First-principles data

crystal; system; method; mean in-plane stress (positive if tensile) [GPa]
tetragonal polymorph of ZrO2 (P42/nmc) with 6.25% of its cation sites taken by La and 6.25% by Nb; εxx = εyy = 0% referred to the polar phase's (001) plane, this phase's own lowest-energy orientation, one SQS realization, Zr28La2Nb2O64; r2SCAN+rVV10; 1.0